DFT results

We ran ωB97M-V//ωB97X-D3(BJ) on gaseous TiCl(OMe) (name: chloro(methoxo)titanium) (remark: not checked against measurements) and found that its ionization energy without geometry relaxation is 7.40 eV, its adiabatic ionisation energy is 7.15 eV, its vertical electron affinity (VEA) is 0.89 eV, its adiabatic electron affinity is 0.95 eV and its vertical detachment energy (VDE) of the anion is 0.96 eV.

We ran PBE0-D3(BJ)//ωB97X-D3(BJ) on gaseous Ir(OMe) (name: methoxoiridium) (remark: not checked against measurements; not a one-electron transition, so may not be a spectrum's first strong band) and found that its ionization energy without geometry relaxation is 8.23 eV.

When gaseous MgCp(SMe) (name: (cyclopentadienyl)(methanethiolato)magnesium) is calculated with r²SCAN-D4//ωB97X-D3(BJ) (remark: not checked against measurements), the ionization energy without geometry relaxation is 7.89 eV, the adiabatic ionisation energy is 7.84 eV, the adiabatic electron affinity is 0.37 eV and the vertical detachment energy (VDE) of the anion is 1.09 eV.

When gaseous NbCl3 (name: niobium trichloride) is calculated with PBE0-D3(BJ)//ωB97X-D3(BJ) (remark: not checked against measurements), the ionization energy without geometry relaxation is 8.25 eV, the adiabatic ionisation energy is 8.01 eV, the vertical electron affinity (VEA) is 1.84 eV, the adiabatic electron affinity is 2.11 eV and the vertical detachment energy (VDE) of the anion is 2.44 eV.

When gaseous SiOCl2 (name: dichlorooxosilicon) is calculated with r²SCAN-D4//ωB97X-D3(BJ) (remark: this method's mean absolute error is over its lab check's limit), the ionization energy without geometry relaxation is 10.97 eV.

When gaseous HNsBu2 (name: di-sec-butylamine) is calculated with r²SCAN-D4//ωB97X-D3(BJ) (remark: this method's mean absolute error is over its lab check's limit), the ionization energy without geometry relaxation is 7.98 eV.

When gaseous RuBr(CO)3 (name: bromotricarbonylruthenium) is calculated with ωB97M-V//ωB97X-D3(BJ) (remark: not checked against measurements), the ionization energy without geometry relaxation is 8.95 eV, the adiabatic ionisation energy is 8.02 eV, the vertical electron affinity (VEA) is 2.39 eV and the vertical detachment energy (VDE) of the anion is 3.47 eV.

When gaseous CoCp(CO)(PH3) (name: carbonyl(cyclopentadienyl)(phosphine)cobalt) is calculated with PBE0-D3(BJ)//ωB97X-D3(BJ) (remark: not checked against measurements; the double hybrid and the other functionals disagree), the ionization energy without geometry relaxation is 6.56 eV, the adiabatic ionisation energy is 6.20 eV and the adiabatic electron affinity is 0.41 eV.

We ran PBE0-D3(BJ)//ωB97X-D3(BJ) on gaseous (SiF3)2O (name: hexafluorodisiloxane) and found that its ionization energy without geometry relaxation is 14.04 eV and its adiabatic ionisation energy is 13.04 eV.

We ran r²SCAN-D4//ωB97X-D3(BJ) on gaseous InH(NH2) (name: amidohydridoindium) (remark: not checked against measurements) and found that its ionization energy without geometry relaxation is 7.84 eV and its vertical electron affinity (VEA) is 0.97 eV.

We ran r²SCAN-D4//ωB97X-D3(BJ) on gaseous SiH3(NiPr2) (name: (diisopropylamino)silane (DIPAS)) (remark: not checked against measurements) and found that its ionization energy without geometry relaxation is 7.75 eV and its adiabatic ionisation energy is 7.40 eV.

When gaseous Te(NMe2) (name: (dimethylamido)tellurium) is calculated with B2GP-PLYP-D3(BJ)//ωB97X-D3(BJ) (remark: not checked against measurements), the ionization energy without geometry relaxation is 7.38 eV, the adiabatic ionisation energy is 7.41 eV, the vertical electron affinity (VEA) is 1.08 eV, the adiabatic electron affinity is 1.54 eV and the vertical detachment energy (VDE) of the anion is 1.72 eV.

When gaseous SnBr (name: tin monobromide) is calculated with r²SCAN-D4//ωB97X-D3(BJ) (remark: not checked against measurements), the ionization energy without geometry relaxation is 7.21 eV, the adiabatic ionisation energy is 7.16 eV, the vertical electron affinity (VEA) is 1.36 eV, the adiabatic electron affinity is 1.50 eV and the vertical detachment energy (VDE) of the anion is 1.58 eV.

When gaseous SiCl3(NSi2H6) (name: trichloro(disilylamino)silane) is calculated with r²SCAN-D4//ωB97X-D3(BJ) (remark: not checked against measurements), the ionization energy without geometry relaxation is 9.69 eV, the adiabatic ionisation energy is 9.24 eV, the adiabatic electron affinity is 0.71 eV and the vertical detachment energy (VDE) of the anion is 2.91 eV.

When gaseous CHFI2 (name: fluorodiiodomethane) is calculated with r²SCAN-D4//ωB97X-D3(BJ) (remark: this method's mean absolute error is over its lab check's limit), the ionization energy without geometry relaxation is 9.15 eV.

We ran ωB97M-V//ωB97X-D3(BJ) on gaseous Zr(SMe)4 (name: tetrakis(methanethiolato)zirconium) (remark: not checked against measurements) and found that its ionization energy without geometry relaxation is 8.83 eV, its adiabatic ionisation energy is 8.13 eV, its vertical electron affinity (VEA) is 0.80 eV, its adiabatic electron affinity is 1.36 eV and its vertical detachment energy (VDE) of the anion is 1.60 eV.

We ran r²SCAN-D4//ωB97X-D3(BJ) on gaseous ZnCpEt (name: (cyclopentadienyl)(ethyl)zinc) (remark: not checked against measurements) and found that its ionization energy without geometry relaxation is 8.39 eV and its adiabatic ionisation energy to the rearranged cation is 8.00 eV.

When gaseous IrH(PF3)2 (name: hydridobis(trifluorophosphine)iridium) is calculated with B2GP-PLYP-D3(BJ)//ωB97X-D3(BJ) (remark: not checked against measurements), the ionization energy without geometry relaxation is 9.21 eV, the adiabatic ionisation energy is 8.14 eV, the vertical electron affinity (VEA) is 1.50 eV, the adiabatic electron affinity is 2.20 eV and the vertical detachment energy (VDE) of the anion is 2.82 eV.

When gaseous GeCl2I (name: dichloroiodogermyl radical) is calculated with PBE0-D3(BJ)//ωB97X-D3(BJ) (remark: not checked against measurements), the ionization energy without geometry relaxation is 9.05 eV, the adiabatic ionisation energy is 8.17 eV and the adiabatic electron affinity is 3.72 eV.

We ran r²SCAN-D4//ωB97X-D3(BJ) on gaseous Si(vinyl)F2 (name: difluoro(vinyl)silicon) (remark: not checked against measurements) and found that its ionization energy without geometry relaxation is 8.78 eV, its adiabatic ionisation energy is 7.56 eV, its vertical electron affinity (VEA) is 0.93 eV, its adiabatic electron affinity is 1.54 eV and its vertical detachment energy (VDE) of the anion is 2.20 eV.

We ran B2GP-PLYP-D3(BJ)//ωB97X-D3(BJ) on gaseous Zr(OMe)4(OH2) (name: aquatetramethoxozirconium) (remark: not checked against measurements) and found that its ionization energy without geometry relaxation is 9.66 eV and its adiabatic ionisation energy is 8.33 eV.

When gaseous nOctSH (name: 1-octanethiol) is calculated with ωB97M-V//ωB97X-D3(BJ), the ionization energy without geometry relaxation is 9.08 eV and the adiabatic ionisation energy is 8.68 eV.

When gaseous SiClBrI2 (name: bromochlorodiiodosilane) is calculated with CCSD(T)//ωB97X-D3(BJ), the ionization energy without geometry relaxation is 9.68 eV.

When gaseous AuF3 (name: gold trifluoride) is calculated with PBE0-D3(BJ)//ωB97X-D3(BJ) (remark: not checked against measurements), the ionization energy without geometry relaxation is 12.57 eV, the adiabatic ionisation energy is 12.42 eV, the vertical electron affinity (VEA) is 3.93 eV, the adiabatic electron affinity is 4.37 eV and the vertical detachment energy (VDE) of the anion is 4.94 eV.

We ran r²SCAN-D4//ωB97X-D3(BJ) on gaseous Mo(O)MeCl (name: chloro(methyl)oxomolybdenum) (remark: not checked against measurements) and found that its ionization energy without geometry relaxation is 9.04 eV, its adiabatic ionisation energy is 8.20 eV, its vertical electron affinity (VEA) is 1.27 eV, its adiabatic electron affinity is 1.38 eV and its vertical detachment energy (VDE) of the anion is 1.41 eV.

When gaseous SnMe3 (name: trimethyltin) is calculated with ωB97M-V//ωB97X-D3(BJ) (remark: not checked against measurements), the ionization energy without geometry relaxation is 7.20 eV, the adiabatic ionisation energy is 6.30 eV, the vertical electron affinity (VEA) is 0.90 eV, the adiabatic electron affinity is 1.56 eV and the vertical detachment energy (VDE) of the anion is 1.96 eV.

We ran B2GP-PLYP-D3(BJ)//ωB97X-D3(BJ) on gaseous SnEt2 (name: diethyltin) (remark: not checked against measurements) and found that its ionization energy without geometry relaxation is 7.71 eV, its adiabatic ionisation energy is 7.35 eV, its vertical electron affinity (VEA) is 0.69 eV, its adiabatic electron affinity is 0.79 eV and its vertical detachment energy (VDE) of the anion is 0.83 eV.

When gaseous SnMe3(NSi2H6) (name: (disilylamido)trimethyltin) is calculated with r²SCAN-D4//ωB97X-D3(BJ) (remark: not checked against measurements), the ionization energy without geometry relaxation is 8.39 eV and the adiabatic ionisation energy is 8.04 eV.

When gaseous GeF4(NH3) (name: amminetetrafluorogermanium) is calculated with ωB97M-V//ωB97X-D3(BJ) (remark: not checked against measurements), the ionization energy without geometry relaxation is 13.23 eV, the adiabatic IP (cation fragments into a weakly bound complex) is 10.44 eV, the adiabatic electron affinity (anion is a weakly bound complex of fragments) is 1.06 eV and the VDE of the anion (dissociated into weakly bound fragments) is 4.00 eV.

When gaseous BFCl2 (name: dichlorofluoroborane) is calculated with CCSD(T)//ωB97X-D3(BJ), the ionization energy without geometry relaxation is 12.26 eV and the adiabatic ionisation energy is 11.85 eV.

We ran r²SCAN-D4//ωB97X-D3(BJ) on gaseous InEt2(hmds) (name: (bis(trimethylsilyl)amido)diethylindium (INCA-1)) (remark: not checked against measurements) and found that its ionization energy without geometry relaxation is 7.31 eV, its adiabatic ionisation energy is 7.11 eV, its adiabatic electron affinity is 0.77 eV and its vertical detachment energy (VDE) of the anion is 1.67 eV.

We ran B2GP-PLYP-D3(BJ)//ωB97X-D3(BJ) on gaseous SnH3(NHMe) (name: trihydrido(methylamido)tin) (remark: not checked against measurements) and found that its ionization energy without geometry relaxation is 8.67 eV and its adiabatic ionisation energy is 7.95 eV.